{"compound": "VO2", "space_group": "I4/m", "method": "r2SCAN+U", "ρ_calc [g cm⁻³]": 4.05, "experiment": "VO2 (monoclinic, P21/c): density = 4.65 g/cm³ (X-ray density)"}
{"compound": "GeAs", "space_group": "I4mm", "system": "non-spin-polarized", "method": "r2SCAN+rVV10", "ρ_calc [g cm⁻³]": 6.09, "E_coh [eV per atom]": 3.50, "electronic density of states at the Fermi level N(EF) [per eV per atom]": 0.233, "experiment": "GeAs (tetragonal high-pressure phase (distorted NaCl), quenched, I4mm): density = 6.1 g/cm³ (X-ray density)"}
{"compound": "FeAl12", "space_group": "Im-3", "method": "r²SCAN", "K0 [GPa]": 89}
{"compound": "B5C36N5", "space_group": "P3m1", "method": "r²SCAN", "ρ_calc [g cm⁻³]": 2.18, "energy relative to competing phases [meV/atom]": 4, "E_coh [eV per atom]": 7.45, "electronic density of states at the Fermi level N(EF) [per eV per atom]": 0.00}
{"compound": "(010)-oriented MnCoB surface", "space_group": "Fmmm", "method": "r²SCAN", "surface energy per unit area [J/m2]": 2.6}
{"compound": "α-Fe2O3", "space_group": "R-3c", "system": "transition: Néel", "method": "r2SCAN+U linear response, Monte Carlo", "linear-response Néel temperature TN [K]": 820, "experiment": "Néel temperature = 948 K (α, weak ferromagnetism)"}
{"compound": "YPt2In", "space_group": "Fm-3m", "method": "r²SCAN", "shear modulus [GPa]": 22, "Young's modulus E [GPa]": 63}
{"compound": "Hf4Ta5W10", "space_group": "R3m", "method": "r²SCAN", "V/N [Å³ per atom]": 18}
{"compound": "Na4CaCd3Zr2O10", "space_group": "P-1", "method": "PBE0", "net spin moment [Bohr magnetons per atom]": 0.0}
{"compound": "PbTiO3", "space_group": "R-3", "method": "HSE", "calculated minimum direct band gap [eV]": 3.71}
{"compound": "Cu2Mo2O5", "space_group": "Pmma", "method": "r²SCAN", "V/N [Å³ per atom]": 13}
{"compound": "Fe2SiN3", "space_group": "Cmc2_1", "method": "r²SCAN", "E_f [eV per atom]": -0.5}
{"compound": "Mg3ZnO4", "space_group": "I4/mmm", "method": "r²SCAN", "calculated band-gap energy [eV]": 3.3}
{"compound": "BaMnRuH6", "space_group": "Cc", "method": "r²SCAN", "altermagnetic (AM) stabilisation energy ΔE = min(E_non-AM) − min(EAM) [meV per magnetic atom]": -13.3}
{"compound": "Ta5N3", "space_group": "P2_1", "method": "r²SCAN", "E_f [eV per atom]": -1.1}
{"compound": "BaCoTe3", "space_group": "P6_3/mmc", "method": "r²SCAN", "V/N [Å³ per atom]": 30}
{"compound": "YRh2PdPt4Al4", "space_group": "I4/mmm", "method": "r²SCAN", "ρ_calc [g cm⁻³]": 11.94, "E_coh [eV per atom]": 5.82, "electronic density of states at the Fermi level N(EF) [per eV per atom]": 0.155}
{"compound": "BaSb2O6", "space_group": "P-31m", "method": "HSE", "calculated band-gap energy [eV]": 4.8}
{"compound": "AcCoO3", "space_group": "R-3c", "method": "r²SCAN", "E_f [eV per atom]": -2.5}
{"compound": "KSbTeSe", "space_group": "P2_1/m", "method": "vdW-DF-cx", "calculated minimum direct band gap [eV]": 0.33}
{"compound": "CoPb", "space_group": "P63/mmc", "method": "r²SCAN", "remark": "the magnetic order is undecided", "net spin moment [Bohr magnetons per atom]": 0.0}
{"compound": "LaCo2Ni3", "space_group": "Pmma", "method": "r²SCAN", "calculated band-gap energy [eV]": 0.0}
{"compound": "BePtSe3", "space_group": "C2/m", "method": "r2SCAN+rVV10", "ρ_calc [g cm⁻³]": 7.60, "E_coh [eV per atom]": 4.10, "electronic density of states at the Fermi level N(EF) [per eV per atom]": 0.031}
{"compound": "Tl5PbSi3", "space_group": "P2_1/m", "method": "r²SCAN", "ρ_calc [g cm⁻³]": 8.98, "energy relative to competing phases [meV/atom]": 31, "E_coh [eV per atom]": 3.00, "electronic density of states at the Fermi level N(EF) [per eV per atom]": 0.31}